Crystal; Case; Functional; Remark; Result
clean Si(100) surface with the p(2×2) buckled-dimer reconstruction; one impact of a neutral 50 eV Ar atom, incident along the normal, aimed at a point 0.1 Å from the middle of the widest gap between the top atoms, on a line that passes 2.00 Å from Si 1.4 Å below the top and 0.10 Å from Si 2.7 Å below the top, slab at 0 K, depths below the host's highest atom, negative above it; r2SCAN molecular dynamics; one trajectory, not a mean; "lattice kinetic energy of the slab at time 0.8 fs 0.00 eV; lattice kinetic energy of the slab at time 5 fs 0.00 eV; lattice kinetic energy of the slab at time 9.2 fs 0.00 eV; lattice kinetic energy of the slab at time 13.4 fs 0.01 eV; lattice kinetic energy of the slab at time 17.7 fs 0.09 eV; lattice kinetic energy of the slab at time 22.3 fs 0.89 eV"
Pt(111) without adsorbates; one impact of a neutral 6.8 eV Xe atom, incidence angle 30° from the surface normal, impact parameters 0.83 and 1.94 Å to two top-layer Pt atoms, slab at 0 K, depth measured from the topmost host atom, positive inward; r2SCAN molecular dynamics; one trajectory, not a mean; "lattice kinetic energy of the slab at time 1.3 fs 0.00 eV; lattice kinetic energy of the slab at time 24 fs 0.00 eV; lattice kinetic energy of the slab at time 44.4 fs 0.00 eV; lattice kinetic energy of the slab at time 65.1 fs 0.01 eV; lattice kinetic energy of the slab at time 87.2 fs 0.14 eV; lattice kinetic energy of the slab at time 103.4 fs 1.38 eV"
clean monoclinic HfO2(-111) surface; one impact of a neutral 5 eV F atom, θ = 0° from the surface normal, impact parameter b = 0.80 Å (O, depth 1.2 Å) and 1.59 Å (Hf, depth 1.2 Å), T_slab = 0 K, depth = 0 at the topmost host atom, negative above; r2SCAN molecular dynamics; "the total energy wasn't well conserved; one trajectory, not a mean"; "lattice kinetic energy of the slab at time 59.1 fs 3.54 eV; lattice kinetic energy of the slab at time 87.6 fs 1.73 eV; lattice kinetic energy of the slab at time 114.6 fs 2.45 eV; lattice kinetic energy of the slab at time 144.6 fs 3.01 eV; lattice kinetic energy of the slab at time 210.6 fs 3.55 eV; lattice kinetic energy of the slab at time 252.3 fs 4.19 eV"
W(100) without adsorbates; one impact of a neutral 8 eV He atom, projectile launched perpendicular to the surface, aimed to miss top-layer tungsten by 0.42 Å and tungsten 1.5 Å deep by 1.76 Å, 0 K substrate, depths taken from the highest host atom, negative above it; r2SCAN molecular dynamics; one trajectory, not a mean; "lattice kinetic energy of the slab at time 20.2 fs 0.49 eV; lattice kinetic energy of the slab at time 23.7 fs 0.49 eV; lattice kinetic energy of the slab at time 27.1 fs 0.47 eV; lattice kinetic energy of the slab at time 30.6 fs 0.45 eV; lattice kinetic energy of the slab at time 34 fs 0.42 eV; lattice kinetic energy of the slab at time 79.2 fs 0.13 eV"